Calculated properties

Crystal & Symmetry & Theory & Remark & Result \\
\hline
Rb$_2$Pu$_2$HfSe$_6$ & #12 & r2SCAN+rVV10 & - & field gradient Vzz (Rb) -4.51 ×10²¹ V/m²; field gradient's asymmetry (Rb) 0.21; quadrupole coupling size (Rb) 14.6 MHz; highest NQR line (Rb) 7.34 MHz; field gradient Vzz (Hf) 2.08 ×10²¹ V/m²; field gradient's asymmetry (Hf) 0.36 \\
Dy5Mn2O12 & C2/m & HSE06 hybrid DFT & 4f levels left out & calculated least direct gap 0.17 eV \\
Ba$_2$Ag$_3$Al & #69 & r2SCAN meta-GGA & - & electrons per atom (filled shells, Ba 5p) 6.0; band centre from the Fermi level (filled shells, Ba 5p) -14.05 eV; electrons per atom (filled shells, Ag 4d) 9.9; band centre from the Fermi level (filled shells, Ag 4d) -4.96 eV; electrons per atom (filled shells, Al 3p) 2.8; band centre from the Fermi level (filled shells, Al 3p) -1.63 eV \\
ScMnRuSi$_2$ & #119 & r2SCAN meta-GGA & - & interband ε2 (0.5 eV) 22; interband ε2 (0.75 eV) 20; interband ε2 (1 eV) 24; interband ε2 (1.25 eV) 32; interband ε2 (1.5 eV) 26; interband ε2 (2 eV) 21 \\
In$_5$Ga$_5$Bi & #187 & r2SCAN meta-GGA & - & band centre from the Fermi level (filled shells, Ga 4p) -4.02 eV; electrons per atom (filled shells, Bi 6s) 1.8; band centre from the Fermi level (filled shells, Bi 6s) -10.72 eV; electrons per atom (filled shells, Bi 6p) 3.1; band centre from the Fermi level (filled shells, Bi 6p) -2.55 eV \\
Y$_3$Pt$_4$Ge$_{13}$ & #161 & r2SCAN meta-GGA & - & mean Bader basin volume (Y) 15.1 Å³; mean Bader basin volume (Pt) 22.1 Å³; mean Bader basin volume (Ge) 18.2 Å³ \\
Ba$_3$Sn$_2$MoO$_9$ & #12 & r2SCAN+U & - & mean Bader charge (Ba) 1.58 e; mean Bader charge (Sn) 2.59 e; mean Bader charge (Mo) 2.34 e; mean Bader charge (O) -1.36 e \\
La$_2$MgAlO$_6$ & #148 & r2SCAN meta-GGA & - & unscreened plasma energy of free electrons 1.71 eV; least unscreened plasma energy over polarisations 1.34 eV; lowest plasmon 1.80 eV; width of clear window above plasmon 3.70 eV; sunlight absorbed by an opaque piece 76 %; daylight through a 10 nm film 95 % \\